[r²SCAN] amorphous InGaZnO4 (cooled at 3 K/ps), O atom (bonded to 3 Ga at 1.80 to 1.97 Å), defect-free, quenched sample 1 (remark: such values missed their lab check; a learned potential made the glass): quadrupole coupling C_Q of ¹⁷O = 4.88 MHz, field-gradient asymmetry η = 0.53